Calculated properties

r²SCAN+D3(BJ) gives orthorhombic Ba2HfOS3 (space group Immm) an energy of formation of -2.68 eV/atom.
MACE-MPA-0 (machine-learned potential) predicts that Zn substituting for Au (12-fold site) in Au7Cu2 (space group P-62m) (1 in 21) has a substitution energy of -0.51 eV.